First-principles data

Task: estimate the hybrid DFT (HSE06) result for orthorhombic ordered KNi2Te0.5Se1.5 in Amm2 (remark: doubtful: the reference from which the result counts may be unsound).
Answer: excess enthalpy over a mechanical mixture of I4/mmm KNi2Te2 and I4/mmm KNi2Se2 -36.01 meV/atom